* the aqueous cleavage of the Si-O bond of SiH-O at a corner of the cage Si4O6, whose other corners bear H (a cluster model of hydrogen silsesquioxane) by acid hydrolysis with H3O⁺, 3 further explicit waters, etchant at 1 mol/L, associative path: ωB97M-V/C-PCM//B3LYP-D4 (remark: this method missed its lab check; probably too high, as the hydronium must stay beside the bond) reactant-complex free energy at 25 °C, referenced to the free reactants 38.2 kJ mol⁻¹, Gibbs free energy of the first transition state (Si-O bond formation) relative to the separated reactants at 25 °C 72.6 kJ mol⁻¹, ΔG(INT) vs. separated reactants (adduct, 25 °C) 64.1 kJ mol⁻¹, free energy of the second transition state (Si–O bond breaking and 2 hydrogen transfers) with respect to the isolated reactants at 25 °C 62.8 kJ mol⁻¹, ΔG of the product complex vs. separated reactants (25 °C) -18.6 kJ mol⁻¹
* HF attack on an Al(OH)2(H2O)-NHAl(OH)2(H2O) cluster representing AlN with Al–N bond rupture in aqueous medium, 3 additional explicit water molecules, 1 M etchant, pathway in which the metal first binds the incoming group: DLPNO-CCSD(T)/CBS//B3LYP-D4 plus ωB97M-V/SMD solvation (remark: this method missed its lab check; includes the metal's uptake of water; the metal may hold too few waters; forms with a further bridge, which can be much lower, were left out) reactant-complex free energy at 25 °C, referenced to the free reactants 1.4 kJ mol⁻¹, Gibbs free energy of the first transition state (Al-F bond formation and H transfer) relative to the separated reactants at 25 °C 20.0 kJ mol⁻¹, relative Gibbs energy ΔG of the intermediate (bond uncleaved, incoming non-water group bound to the metal, 25 °C, separated reactants as zero) -41.8 kJ mol⁻¹, ΔG(isolated reactants → transition state 2) for cleavage of the Al–N bond at 25 °C 5.2 kJ mol⁻¹, ΔG of the product complex vs. separated reactants (25 °C) -80.3 kJ mol⁻¹
* aqueous reaction of H3PO4 with Sn(OH)3-NHSn(OH)3 (a model cluster for the oxidised surface of tin nitride) that breaks the Sn–N bond, 3 additional explicit water molecules, 1 M etchant, pathway in which the metal first binds the incoming group: ωB97M-V/SMD//B3LYP-D4 (remark: this method missed its lab check; includes the metal's uptake of water; the metal may hold too few waters; forms with a further bridge, which can be much lower, were left out) reactant-complex free energy at 25 °C, referenced to the free reactants -59.6 kJ mol⁻¹, Gibbs free energy of the first transition state (Sn-O bond formation) relative to the separated reactants at 25 °C -52.2 kJ mol⁻¹, relative Gibbs energy ΔG of the intermediate (bond uncleaved, incoming non-water group bound to the metal, 25 °C, separated reactants as zero) -119.5 kJ mol⁻¹, ΔG of the product complex vs. separated reactants (25 °C) -85.5 kJ mol⁻¹
* Si–O bond-breaking reaction of the SiO2 model cluster Si(OH)3-OSi(OH)3 with AcOH in water, 3 additional explicit water molecules, 1 M etchant, associative mechanism: r2SCAN-D4/SMD//B3LYP-D4 (remark: this method missed its lab check) reactant-complex free energy at 25 °C, referenced to the free reactants -0.3 kJ mol⁻¹, Gibbs free energy of the first transition state (Si-O bond formation) relative to the separated reactants at 25 °C 51.6 kJ mol⁻¹, Gibbs energy change from the separated reactants to the first intermediate (adduct) at 25 °C 46.2 kJ mol⁻¹, ΔG of TS2 vs. separated reactants (H transfer, 25 °C) 57.6 kJ mol⁻¹, ΔG(separated reactants → adduct Int2) at 25 °C 60.5 kJ mol⁻¹, TS3 free energy vs. free reactants (Si-O bond rupture, 25 °C) 68.5 kJ mol⁻¹
* aqueous cleavage of the In-O bond of [In(OH)3-OSi(OH)3]⁻ (a cluster model of a silicate of In) by F⁻, 3 additional explicit water molecules, 1 M etchant, pathway in which the metal first binds the incoming group: r2SCAN-D4/SMD//B3LYP-D4 (remark: this method missed its lab check; continuum solvation is poor at so high a charge; includes the metal's uptake of water; the metal may hold too few waters; forms with a further bridge, which can be much lower, were left out) reactant-complex free energy at 25 °C, referenced to the free reactants 0.2 kJ mol⁻¹, Gibbs free energy of the first transition state (In-F bond formation) relative to the separated reactants at 25 °C 16.1 kJ mol⁻¹, G(first intermediate) − G(separated reactants) at 25 °C (intermediate with the bond intact and a new non-water group on the metal) -6.1 kJ mol⁻¹, TS2 free energy vs. free reactants (2 H transfers, 25 °C) 15.3 kJ mol⁻¹, ΔG of the second intermediate vs. separated reactants (bond intact, new ligand other than H2O on the metal, 25 °C) 15.3 kJ mol⁻¹, TS3 free energy vs. free reactants (In-O bond rupture, 25 °C) 20.5 kJ mol⁻¹
* the aqueous oxidation of the Ge-H bond of Ge(GeH3)3-H (a cluster model of germanium) by HO2⁻, 3 further explicit waters, etchant at 1 mol/L, one-step oxidation: PBE0-D3(BJ)/SMD//B3LYP-D4 (remark: this method missed its lab check) reactant-complex free energy at 25 °C, referenced to the free reactants 15.4 kJ mol⁻¹, relative free energy of the TS (Ge-H and O-O cleavage with Ge-O and H-O formation, separated reactants = 0, 25 °C) 103.3 kJ mol⁻¹, ΔG of the product complex vs. separated reactants (25 °C) -333.1 kJ mol⁻¹
* cleavage of the Ge–O bond in GeH3-OH by aqueous H3PO4, 3 additional explicit water molecules, 1 M etchant, associative mechanism: r2SCAN-D4/SMD//B3LYP-D4 (remark: this method missed its lab check) reactant-complex free energy at 25 °C, referenced to the free reactants 10.1 kJ mol⁻¹, ΔG(separated reactants → TS1) for Ge-O formation with 2 H transfers at 25 °C 46.1 kJ mol⁻¹, ΔG(INT) vs. separated reactants (adduct, 25 °C) 47.8 kJ mol⁻¹, Gibbs free energy of TS2 (Ge–O bond cleavage with H transfer) relative to the separated reactants at 25 °C 43.6 kJ mol⁻¹
* aqueous cleavage of the Si-O bond of SiF2-O in the ring SiF2O(SiH2O)3 (a cluster model of SiO2) by water (helped by H3PO4), 3 additional explicit water molecules, 1 M etchant, associative mechanism: r2SCAN-D4/SMD//B3LYP-D4 (remark: this method missed its lab check) reactant-complex free energy at 25 °C, referenced to the free reactants 18.8 kJ mol⁻¹, Gibbs free energy of the first transition state (Si-O bond formation) relative to the separated reactants at 25 °C 47.1 kJ mol⁻¹, Gibbs energy change from the separated reactants to the first intermediate (adduct) at 25 °C 26.8 kJ mol⁻¹, TS2 free energy vs. free reactants (2 H transfers, 25 °C) 34.3 kJ mol⁻¹, ΔG(separated reactants → adduct Int2) at 25 °C 23.5 kJ mol⁻¹, ΔG of TS3 vs. separated reactants (Si-O bond breaking, 2 H transfers, 25 °C) 40.2 kJ mol⁻¹
* Si–O bond hydrolysis of Si(CH3)3-OCH2CH3 in water, pure water, 3 explicit water molecules added, direct reaction, no adduct formed: PBE0-D3(BJ)/SMD//B3LYP-D4 (remark: this method missed its lab check) reactant-complex free energy at 25 °C, referenced to the free reactants 18.9 kJ mol⁻¹, relative free energy of the TS (Si-O formation, Si-O cleavage and 4 H transfers, separated reactants = 0, 25 °C) 143.3 kJ mol⁻¹, ΔG of the product complex vs. separated reactants (25 °C) 9.2 kJ mol⁻¹
* oxidation of the Ge–Si bond in Ge(OSiH3)(SiH3)2-SiH3 (a cluster model of SiGe beneath its native oxide) by HO2⁻ in aqueous solution, 3 additional explicit water molecules, 1 M etchant, stepwise oxidation: ωB97M-V/SMD//B3LYP-D4 (remark: this method missed its lab check) reactant-complex free energy at 25 °C, referenced to the free reactants 17.4 kJ mol⁻¹, Gibbs energy change from the separated reactants to the first intermediate (adduct) at 25 °C 1.2 kJ mol⁻¹, Gibbs energy of the second transition state relative to the separated reactants (Si-O forms and Ge-O breaks, 25 °C) 17.4 kJ/mol, Gibbs energy of the second intermediate relative to the separated reactants (with the bond whole, 25 °C) -3.3 kJ/mol, Gibbs energy of the third transition state relative to the separated reactants (Ge-O forms, Ge-Si breaks, O-O breaks and H transfer, 25 °C) 20.4 kJ/mol, ΔG of the product complex vs. separated reactants (25 °C) -437.8 kJ mol⁻¹
* aqueous cleavage of the Si-Si bond of Si(BH3⁻)(SiH3)(OH)-SiH3 (a cluster model of silicon with boron) by F⁻, 3 extra explicit H2O, [etchant] = 1 M, direct route, no adduct: DLPNO-CCSD(T)/CBS//B3LYP-D4 plus ωB97M-V/SMD solvation (remark: this method missed its lab check; continuum solvation is poor at so high a charge) reactant-complex free energy at 25 °C, referenced to the free reactants 25.3 kJ mol⁻¹, Gibbs free energy of the first transition state (Si-F bond formation and Si-Si bond cleavage) relative to the separated reactants at 25 °C 89.1 kJ mol⁻¹, ΔG of the intermediate vs. separated reactants (bond broken, new group bound to the center, 25 °C) 56.9 kJ mol⁻¹, ΔG of TS2 vs. separated reactants (H transfer, 25 °C) 68.5 kJ mol⁻¹, ΔG of the product complex vs. separated reactants (25 °C) -34.2 kJ mol⁻¹
* reaction in water in which HF and H3O⁺ jointly split the Ge–N bond of a Ge(OH)3-NHGe(OH)3 cluster mimicking an oxidized germanium nitride surface, 3 additional explicit water molecules, 1 M preassociated etchant, associative pathway: PBE0-D3(BJ)/SMD//B3LYP-D4 (remark: this method missed its lab check) reactant-complex free energy at 25 °C, referenced to the free reactants 1.7 kJ mol⁻¹, Gibbs free energy of the first transition state (Ge-F bond formation) relative to the separated reactants at 25 °C 12.0 kJ mol⁻¹, ΔG(INT) vs. separated reactants (adduct, 25 °C) -31.0 kJ mol⁻¹, ΔG(isolated reactants → transition state 2) for cleavage of the Ge–N bond at 25 °C -0.1 kJ mol⁻¹, ΔG of the product complex vs. separated reactants (25 °C) -40.6 kJ mol⁻¹
* HF2⁻-mediated Si–O bond scission in the SiO2 model cluster Si(OH)F2-OSiH3 in water, 6 additional explicit water molecules, 1 M etchant, associative mechanism: ωB97M-V/SMD//B3LYP-D4 (remark: this method missed its lab check) reactant-complex free energy at 25 °C, referenced to the free reactants 12.5 kJ mol⁻¹, Gibbs free energy of the first transition state (Si-F bond formation) relative to the separated reactants at 25 °C 24.1 kJ mol⁻¹, Gibbs energy change from the separated reactants to the first intermediate (adduct) at 25 °C 0.7 kJ mol⁻¹, ΔG(TS2, Si–F formation + H transfer) vs. separated reactants at 25 °C 29.2 kJ mol⁻¹, ΔG(separated reactants → adduct Int2) at 25 °C -1.9 kJ mol⁻¹, ΔG(INT3, adduct) vs. separated reactants at 25 °C -5.0 kJ mol⁻¹
* HF2⁻-mediated Ge–Si bond scission in the SiGe model cluster Ge(SiH3)F2-SiH3 in water, 3 additional explicit water molecules, 1 M etchant, associative mechanism: r2SCAN-D4/SMD//B3LYP-D4 (remark: this method missed its lab check) reactant-complex free energy at 25 °C, referenced to the free reactants 13.5 kJ mol⁻¹, ΔG(separated reactants → TS1) for Ge-O formation with 2 H transfers at 25 °C 45.1 kJ mol⁻¹, Gibbs energy change from the separated reactants to the first intermediate (adduct) at 25 °C 26.5 kJ mol⁻¹, Gibbs energy of the second transition state relative to the separated reactants (Ge-F forms, Ge-O breaks and H transfer, 25 °C) 57.8 kJ/mol, ΔG(separated reactants → adduct Int2) at 25 °C 3.9 kJ mol⁻¹, ΔG‡ of TS3 for Ge–F formation with H transfer at 25 °C, measured from the separated reactants 64.5 kJ mol⁻¹
* HF2⁻-mediated Si–O bond scission in the SiO2 model cluster Si(OSiH3)3-OH in water, 3 additional explicit water molecules, 1 M etchant, associative mechanism: PBE0-D3(BJ)/SMD//B3LYP-D4 (remark: this method missed its lab check) reactant-complex free energy at 25 °C, referenced to the free reactants 22.4 kJ mol⁻¹, ΔG(separated reactants → TS1) for Si-F formation with 2 H transfers at 25 °C 55.2 kJ mol⁻¹, Gibbs energy change from the separated reactants to the first intermediate (adduct) at 25 °C 38.3 kJ mol⁻¹, TS2 free energy vs. free reactants (2 H transfers, 25 °C) 48.4 kJ mol⁻¹, ΔG(separated reactants → adduct Int2) at 25 °C 40.2 kJ mol⁻¹, TS3 free energy vs. free reactants (Si-O bond rupture, 25 °C) 56.4 kJ mol⁻¹
* Si-Cl bond breaking on halogen-etched silicon with H2O as the attacking species (SiH(SiH3)2-Cl cluster, aq.), +3 explicit H2O, pure H2O, associative: ωB97M-V/C-PCM//B3LYP-D4 (remark: this method missed its lab check) reactant-complex free energy at 25 °C, referenced to the free reactants 23.0 kJ mol⁻¹, ΔG(INT) vs. separated reactants (adduct, 25 °C) 16.0 kJ mol⁻¹, Gibbs free energy of TS2 (Si–Cl bond cleavage with H transfer) relative to the separated reactants at 25 °C 23.8 kJ mol⁻¹, ΔG of the product complex vs. separated reactants (25 °C) 14.8 kJ mol⁻¹
* aqueous cleavage of the Si-O bond of SiF3-OSi(OH)3 (a cluster model of SiO2) by water (helped by NH4⁺), 3 additional explicit water molecules, 1 M etchant, associative mechanism: r2SCAN-D4/SMD//B3LYP-D4 (remark: this method missed its lab check) reactant-complex free energy at 25 °C, referenced to the free reactants 11.9 kJ mol⁻¹, Gibbs free energy of the first transition state (Si-O bond formation) relative to the separated reactants at 25 °C 23.4 kJ mol⁻¹, Gibbs energy change from the separated reactants to the first intermediate (adduct) at 25 °C 10.5 kJ mol⁻¹, ΔG of TS2 vs. separated reactants (H transfer, 25 °C) 9.0 kJ mol⁻¹, ΔG(separated reactants → adduct Int2) at 25 °C 2.0 kJ mol⁻¹, G_rel of the 3rd TS (H transfer, T = 25 °C, zero at separated reactants) 22.5 kJ mol⁻¹
* rupture of the Si–F bond in SiH3-F by hydrolysis in aqueous medium with HF as promoter, 3 additional explicit water molecules, 1 M etchant, associative mechanism: r2SCAN-D4/SMD//B3LYP-D4 (remark: this method missed its lab check) reactant-complex free energy at 25 °C, referenced to the free reactants 25.9 kJ mol⁻¹, ΔG(INT) vs. separated reactants (adduct, 25 °C) 22.6 kJ mol⁻¹, free energy of the second transition state (Si–F bond breaking and 5 hydrogen transfers) with respect to the isolated reactants at 25 °C 56.5 kJ mol⁻¹, ΔG of the product complex vs. separated reactants (25 °C) 35.0 kJ mol⁻¹
* Ga-As bond-breaking step in wet etching of GaAs (modeled by the GaCl2(H2O)-AsH2 cluster) by liquid water, hydrolysis in pure water, 3 additional explicit water molecules: LC-ωPBE-D3(BJ)/SMD//B3LYP-D4 (remark: this method missed its lab check; includes the metal's uptake of water; the metal may hold too few waters) reactant-complex free energy at 25 °C, referenced to the free reactants -7.2 kJ mol⁻¹, Gibbs free energy change from the isolated reactants to the first transition state, which involves hydrogen transfer, at 25 °C 45.9 kJ mol⁻¹, free energy ΔG of the uncleaved intermediate (no group other than water added to the metal) measured from the separate reactants at 25 °C 16.5 kJ mol⁻¹, ΔG(isolated reactants → transition state 2) for cleavage of the Ga–As bond at 25 °C 39.5 kJ mol⁻¹, ΔG of the product complex vs. separated reactants (25 °C) -3.6 kJ mol⁻¹
* the aqueous oxidation of the Ge-H bond of GeH(GeH3)2-H (a cluster model of germanium) by HO2⁻, 1 further explicit water, etchant at 1 mol/L, one-step oxidation: LC-ωPBE-D3(BJ)/SMD//B3LYP-D4 (remark: this method missed its lab check; with so few waters the separated reactants lie too high, so the etchant seems too reactive) reactant-complex free energy at 25 °C, referenced to the free reactants 29.6 kJ mol⁻¹, relative free energy of the TS (Ge-H and O-O cleavage with Ge-O and H-O formation, separated reactants = 0, 25 °C) 151.4 kJ mol⁻¹, ΔG of the product complex vs. separated reactants (25 °C) -333.1 kJ mol⁻¹
* aqueous cleavage of the Zn-O bond of Zn(OH)(H2O)2-OGa(OH)2(H2O) (a cluster model of an oxide of In, Ga, Zn or Sn, such as IGZO or ITO) by acid hydrolysis with H3O⁺, extra explicit H2O: 3, etchant: 1 mol/L, reaction type: hydrolysis: r2SCAN-D4/SMD//B3LYP-D4 (remark: this method missed its lab check; includes the metal's uptake of water; the metal may hold too few waters; forms with a further bridge, which can be much lower, were left out) reactant-complex free energy at 25 °C, referenced to the free reactants -57.4 kJ mol⁻¹, Gibbs energy of activation Δ‡G from separated reactants (zinc–oxygen bond cleavage, T = 25 °C) -40.8 kJ mol⁻¹, ΔG of the product complex vs. separated reactants (25 °C) -40.5 kJ mol⁻¹
* the aqueous cleavage of the Si-C bond of Si(OH)3-CH2SiH3 (a cluster model of SiC or SiCO) by OH⁻, 1 further explicit water, etchant at 1 mol/L, associative path: PBE0-D3(BJ)/SMD//B3LYP-D4 (remark: this method missed its lab check; with so few waters the separated reactants lie too high, so the etchant seems too reactive) reactant-complex free energy at 25 °C, referenced to the free reactants -25.7 kJ mol⁻¹, Gibbs free energy of the first transition state (Si-O bond formation and H transfer) relative to the separated reactants at 25 °C 30.8 kJ mol⁻¹, ΔG(INT) vs. separated reactants (adduct, 25 °C) 7.6 kJ mol⁻¹, Gibbs energy at 25 °C of the second transition state, where the Si–C bond is cleaved and hydrogen is transferred, referenced to infinitely separated reactants 67.2 kJ mol⁻¹, ΔG of the product complex vs. separated reactants (25 °C) -95.8 kJ mol⁻¹
* Si–N bond cleavage by F⁻ in the silicon nitride cluster model Si(NH2)2F-NHSiH3 in aqueous solution, 1 further explicit water, etchant at 1 mol/L, associative path: LC-ωPBE-D3(BJ)/SMD//B3LYP-D4 (remark: this method missed its lab check; with so few waters the separated reactants lie too high, so the etchant seems too reactive) reactant-complex free energy at 25 °C, referenced to the free reactants 16.1 kJ mol⁻¹, Gibbs free energy of the first transition state (Si-F bond formation) relative to the separated reactants at 25 °C 32.4 kJ mol⁻¹, ΔG(INT) vs. separated reactants (adduct, 25 °C) -17.8 kJ mol⁻¹, Gibbs free energy of TS2 (Si–N bond cleavage with H transfer) relative to the separated reactants at 25 °C 74.1 kJ mol⁻¹, ΔG of the product complex vs. separated reactants (25 °C) -33.0 kJ mol⁻¹
* the aqueous cleavage of the Si-N bond of SiCl(OH)2-NHSiH3 (a cluster model of nitride with leftover Cl) by acid hydrolysis with H3O⁺, 3 further explicit waters, etchant at 1 mol/L, associative path: ωB97M-V/SMD//B3LYP-D4 (remark: this method missed its lab check) reactant-complex free energy at 25 °C, referenced to the free reactants 36.5 kJ mol⁻¹, Gibbs free energy of the first transition state (Si-O bond formation) relative to the separated reactants at 25 °C 54.2 kJ mol⁻¹, Gibbs energy change from the separated reactants to the first intermediate (adduct) at 25 °C 31.4 kJ mol⁻¹, ΔG of TS2 vs. separated reactants (H transfer, 25 °C) 38.1 kJ mol⁻¹, ΔG(separated reactants → adduct Int2) at 25 °C 13.1 kJ mol⁻¹, TS3 free energy vs. free reactants (Si-N bond rupture, 25 °C) 39.3 kJ mol⁻¹